## ZrSSe (S-Zr-Se from the top) on SnS2 halfway between AbC AcB and AbC BaC stacking, stacking sequence read from the bottom up, capital letters denote anions, lattice-matched by strain
DFT (LDA) results
remark: not checked against measurements
stacking energy with respect to AbC AcB: 7.91 meV per unit cell
interlayer separation measured between the facing planes of atoms: 2.963 angstrom
electrostatic potential step Δφ across the slab (vacuum above minus below): 45.0 mV

## AbC CbA-stacked antiparallel heterobilayer of CdCl2 (top) and HfSe2 (bottom), stacking sequence read from the bottom up, capital letters denote anions, lattice-matched by strain
DFT (LDA) results
remark: not checked against measurements
stacking energy with respect to AbC AcB: 53.71 meV per unit cell
interlayer separation measured between the facing planes of atoms: 3.560 angstrom
electrostatic potential step Δφ across the slab (vacuum above minus below): 88.5 mV

## a bilayer of PtSSe (S-Pt-Se from the bottom) on PtSe2 in AbC BaC stacking, sites lettered from the bottom, anions in capitals, strained to a common lattice
rev-vdW-DF2 results
remark: not checked against measurements; sensitive to the choice of valence shells
stacking energy with respect to AbC AcB: -13.44 meV per unit cell
interlayer separation measured between the facing planes of atoms: 2.717 angstrom

## 180°-rotated stack of monolayer MgCl2 on monolayer PtS2 with its registry midway between AbC AcB and AbC BaC, stacking sequence read from the bottom up, capital letters denote anions, lattice-matched by strain
optB86b-vdW results
remark: not checked against measurements
stacking energy with respect to AbC AcB: 13.19 meV per unit cell
interlayer separation measured between the facing planes of atoms: 3.180 angstrom
electrostatic potential step Δφ across the slab (vacuum above minus below): 163.1 mV